## Al on Ga's site with added F near the interface of amorphous SiO2 on amorphous InGaZnO4 (model 2), 4.1 Å into the amorphous InGaZnO4 from interface 1
HSE06 hybrid DFT results
remark: one site in one model; not checked against measurements
Eb(F) at constant q = 0 (vs. free F atom, Eb > 0 means bound): 1.48 eV